tetragonal barium peroxide [#139], uniaxial [001] strain of -0.75% by r2SCAN => strain energy E$_{s}$ 0.391 meV per atom, uniaxial stress (tension positive) -1.025 GPa
Al1 Ga1 N2 [#26], (001)-plane biaxial strain: -1% by MACE-MPA-0 (machine-learned potential) => strain energy E$_{s}$ 2.952 meV per atom, direction-averaged in-plane stress σ$_{ip}$ (positive for tension) -4.316 GPa
epsilon-Au$_{3}$In, uniaxial [001] strain of -2% by PBEsol (remark: doubtful) => strain energy E$_{s}$ 1.974 meV per atom
As1 Ga2 N1 [#156], (11$\bar{2}$0)-plane biaxial strain: +1.5% by N12 => strain energy E$_{s}$ 3.373 meV per atom, direction-averaged in-plane stress σ$_{ip}$ (positive for tension) 2.447 GPa
As1 B1 Si2 [#122], (001)-plane biaxial strain: -1.5% by PBEsol => strain energy E$_{s}$ 5.058 meV per atom, direction-averaged in-plane stress σ$_{ip}$ (positive for tension) -3.393 GPa
Al1 B1 P1 Sb1 [#156], +2% (0001) biaxial strain, out-of-plane dimension fixed by PBEsol => strain energy E$_{s}$ 10.51 meV per atom, direction-averaged in-plane stress σ$_{ip}$ (positive for tension) 4.208 GPa
L10 AuCu [P4/mmm], -2.4% uniaxial strain along [001], other dimensions held by PET-OMat-S (machine-learned potential) => strain energy E$_{s}$ 4.128 meV per atom, uniaxial stress (tension positive) -3.796 GPa
2H-aluminum nitride, applied [0001]–[1$\bar{1}$00] shear of +0.75% by WC => strain energy E$_{s}$ 0.206 meV per atom, tangential stress 0.830 GPa
orthorhombic magnesium silicon nitride [#33], (100)-plane biaxial strain: +1.5% by PET-OMAD-S (machine-learned potential) => strain energy E$_{s}$ 5.037 meV per atom, direction-averaged in-plane stress σ$_{ip}$ (positive for tension) 4.983 GPa
alpha-MgCl2 [R-3m], +5.4% shear strain between [1-100] and [11-20] by r²SCAN+D4 => strain energy E$_{s}$ 5.865 meV per atom, tangential stress 1.560 GPa
C1 Si7 [#115], +1% (001) biaxial strain, out-of-plane dimension fixed by r2SCAN => strain energy E$_{s}$ 2.758 meV per atom, direction-averaged in-plane stress σ$_{ip}$ (positive for tension) 2.499 GPa
Heusler MnCo$_{2}$Si [#225], (001)-plane biaxial strain: -1% by PET-OMat-S (machine-learned potential) => strain energy E$_{s}$ 1.664 meV per atom, direction-averaged in-plane stress σ$_{ip}$ (positive for tension) -2.286 GPa
As1 Ga1 S1 Zn1 [#160], (0001)-plane biaxial strain: +2.25% by LDA => strain energy E$_{s}$ 10.58 meV per atom, direction-averaged in-plane stress σ$_{ip}$ (positive for tension) 3.574 GPa
Ga2BP3 [P3m1], -2.25% biaxial strain in the (0001) plane by r2SCAN => strain energy E$_{s}$ 13.15 meV per atom, direction-averaged in-plane stress σ$_{ip}$ (positive for tension) -5.566 GPa
AlNbO$_{4}$ (aluminum niobate) [#119], (001)-plane biaxial strain: -1% by PBEsol => strain energy E$_{s}$ 2.568 meV per atom, direction-averaged in-plane stress σ$_{ip}$ (positive for tension) -3.384 GPa
ZnTe (zinc telluride) [#216], uniaxial [001] strain of +1.2% by PBEsol => strain energy E$_{s}$ 0.404 meV per atom, uniaxial stress (tension positive) 0.526 GPa
Hf2GeN4 [I-42d], -1.2% uniaxial strain along [001] by r2SCAN => strain energy E$_{s}$ 1.466 meV per atom, uniaxial stress (tension positive) -3.188 GPa
Cu2ZnSnS4 [P-42m], -3.6% biaxial strain in the (001) plane by PET-OMAD-S (machine-learned potential) => strain energy E$_{s}$ 12.99 meV per atom, direction-averaged in-plane stress σ$_{ip}$ (positive for tension) -3.074 GPa
F5 In1 Sn1 [#71], (001)-plane biaxial strain: +0.75% by AM05 => strain energy E$_{s}$ 0.733 meV per atom, direction-averaged in-plane stress σ$_{ip}$ (positive for tension) 0.756 GPa
YScIn2N4 [P2/m], +2.4% biaxial strain in the (001) plane by LDA => strain energy E$_{s}$ 17.49 meV per atom, direction-averaged in-plane stress σ$_{ip}$ (positive for tension) 9.051 GPa
CaF$_{2}$ (calcium fluoride) [#225], uniaxial [110] strain of +2% by r²SCAN+D4 => strain energy E$_{s}$ 1.699 meV per atom, uniaxial stress (tension positive) 2.038 GPa
Ag1 Ga1 Ge1 Se4 [#82], uniaxial [100] strain of -1.2% by PET-OMat-S (machine-learned potential) => strain energy E$_{s}$ 0.307 meV per atom, uniaxial stress (tension positive) -0.331 GPa
Fr2 H3 Rb1 [#139], (100)-plane biaxial strain: -3% by SG4 => strain energy E$_{s}$ 4.198 meV per atom, direction-averaged in-plane stress σ$_{ip}$ (positive for tension) -0.720 GPa
Ge5SnS5Te [P3m1], -2.4% biaxial strain in the (0001) plane by rVV10 => strain energy E$_{s}$ 4.676 meV per atom, direction-averaged in-plane stress σ$_{ip}$ (positive for tension) -1.375 GPa